When a Si atom (bonded to 1 O at 1.64 Å and 3 Si at 2.36 to 2.40 Å; 2.3 Å into the Si from the interface) in a stack of SiO2 on Si(001) (model 2) is calculated with HSE06 (remark: one small model of the interface), the IAO partial charge on Si in the ground state is 0.53 e.
When a Si atom (bonded to 3 O at 1.62 to 1.64 Å and 1 C at 1.87 Å; 3.2 Å from the defect's centre; 1.2 Å into the amorphous SiO2 from the interface at the C face (000-1) of 4H-SiC) at interstitial H (charge 0; spin moment 1 μB; 0.3 Å into the amorphous SiO2 from the interface at the C face (000-1) of 4H-SiC) in a stack of SiO$_2$ on 4H-SiC(0001) and (000-1) is calculated with HSE06 (remark: one small model of the interface), the IAO partial charge on Si in the ground state is 1.67 e.